Calculations on the initial uptake of bis(ethylcyclopentadienyl)ruthenium after the inhibitor 3-hexyne (100 Pa; a full layer wherever it stays) on bare Mo(110) versus methylated amorphous SiO₂ (SiOCH model) with 2.8 Si-CH₃ per nm² and 1.4 OH per nm² (gas-phase precursor at a pressure of 10 Pa) with transition-state theory on rev-vdW-DF2//r2SCAN+rVV10 (no better than guessing on published processes) (remark: this method missed its lab check on sticking probabilities; first steps on ideal surfaces, not a film's selectivity; one patch of a glass that a learned potential made; the slab may have a lower form; this approach missed its lab check on selectivity; uptake on Mo(110) is rough; uptake on SiOCH may be too high) yield a log10(R_Mo(110)/R_SiOCH) for uptake at 250 °C of 0.5 and a log10(R_Mo(110)/R_SiOCH) for uptake at 350 °C of -0.3.